r2SCAN+rVV10 gives HCOOH on chlorine-terminated monoclinic HfO2(-111) with terminal and bridging Cl densities of 2.3 and 6.9 per nm² (coverage 0.76 × 10¹⁴ cm⁻², molecular state) a d_min(O_ads-Hf_surf) of 2.31 angstrom, a shortest O-H···Cl hydrogen bond length, from adsorbate H to acceptor Cl of 2.06 angstrom, a maximum adsorption-induced C–O bond length change of -0.048 angstrom, a maximum adsorption-induced O–H bond length change of 0.030 angstrom and a maximum adsorption-induced C–H bond length change of -0.005 angstrom.